Nb2MoVS8 [Pmm2], neutral sulfur vacancy (Vac_{S}) (next to 1 Mo and 2 Nb), 24-atom cell by PBEsol+DMFT -> largest lasting moment of a d shell in the paramagnet 0.746 μB, largest instantaneous moment of a d shell 1.895 μB